DFT-PBEsol run on Ba3ZrTi2O9 [P4mm], +2.25% biaxial strain in the (001) plane finished: unit-cell edge length a = 4.144 Å, cell parameter along the c axis = 11.94 Å, ρ_calc = 6.018 g/cm3, mean nearest-neighbour distance = 2.173 Å, distance from oxygen to the closest atom in its first coordination shell = 1.914 Å, longest center-to-vertex distance in the O coordination polyhedron = 2.112 Å
DFT-HSE06 run on SnGeSb4Te8 [R-3m] finished: theoretical lowest direct band-gap energy E_dir = 0.380 eV
DFT-PBEsol run on RuGe2 [Cmce] finished: volume per atom = 16 Å³ per atom
DFT-PBE run on HfZrPb2O6 [Pmm2] finished: theoretical lowest direct band-gap energy E_dir = 2.530 eV
optB88-vdW run on WNbS2Se2 [P3m1], +1.5% biaxial strain in the (0001) plane finished: density of states within about 0.2 eV of the Fermi energy = 0.491 states/eV per atom
WC run on W2MoSe9 [Cmmm] finished: density of states within about 0.4 eV of the Fermi energy = 0.795 states/eV per atom
DFT (LDA) run on VGe2Sb [R3m], +3.6% biaxial strain in the (0001) plane, other dimensions held finished: density of states within about 0.2 eV of the Fermi energy = 0.824 states/eV per atom, avg. Fermi velocity vF = 2.404 10⁵ m/s, strain energy = 22.42 meV per atom, mean in-plane stress σ∥ (positive = tensile) = 4.593 GPa
SevenNet-0 (machine-learned potential) run on Nb2Ta2HfSi5 [R3m] (remark: doubtful: it relaxed to a cell whose proportions differ from the given one's by over 8%; without LO-TO splitting) finished: highest Γ-point phonon frequency = 385 1/cm
LAK run on CaMg2PBi [P3m1], +3.6% biaxial strain in the (11-20) plane, other dimensions held finished: orientationally averaged effective hole mass (harmonic average) = 0.203 m0, strain energy = 20.99 meV per atom, mean in-plane stress σ∥ (positive = tensile) = 3.337 GPa
DFT-PBEsol run on Al10CuTa [R-3], uniaxially strained by +1% along [0001] finished: unit-cell edge length a = 4.962 Å, cell parameter along the c axis = 26.60 Å, ρ_calc = 4.516 g/cm3, mean nearest-neighbour distance = 2.734 Å, distance from tantalum to the closest atom in its first coordination shell = 2.780 Å, longest center-to-vertex distance in the Ta coordination polyhedron = 2.865 Å
DFT-PBEsol run on HgZn2SeTe2 [P3m1], -3.6% biaxial strain in the (0001) plane, other dimensions held (remark: without LO-TO splitting) finished: highest Γ-point phonon frequency = 232 1/cm
DFT-PBEsol run on Ti3Al5 [Pmmm], +1% uniaxial strain along [100] finished: unit-cell edge length a = 3.927 Å, b = 3.991 Å, cell parameter along the c axis = 8.038 Å, ρ_calc = 3.671 g/cm3, mean nearest-neighbour distance = 2.751 Å, distance from aluminum to the closest atom in its first coordination shell = 2.727 Å